DFT results

Task: estimate the r2SCAN meta-GGA result for vacancy-assisted vanadium migration in NbC (niobium monocarbide) (space group #225) (substituting for Nb, as a complex with a vacant Nb site).
Answer: Bader charge on V in the most stable configuration 1.54 e, μ(V) in the lowest-energy state 0.94 Bohr magnetons, relaxation volume Ω_rel of the lowest-energy state -6.5 Å³ and nearest vanadium-carbon separation in the lowest-energy state 2.16 Å

Q: What does r2SCAN meta-GGA give for Mg on the Si site complexed with vanadium on the Si site in 4H-silicon carbide (4H polytype, charge -1, on the Si site with 4 C at 1.88 to 1.89 Å and the Si site with 4 C at 1.89 to 1.90 Å, atom: V with 4 C at 1.82 to 1.96 Å, part of the defect)?
A: The ground-state q_Bader(V) is 1.59 e.